Formula & Symmetry & Case & Theory & Substitutional energy [eV] \\
\hline
zinc-blende ZnS & F-43m & As substituting for S, 1 in 16 & PBEsol+D3 & 2.93 \\
Cd$_2$ZnS$_2$Se & P3m1 & Ga atom occupying a Zn lattice site, 1/4 substitution & GGA-PBE & 0.85 \\